formula; space group; functional; atomic volume [Å³ per atom]
monoclinic Y₂TiSnO₆; P2₁/m; r2SCAN+rVV10; 14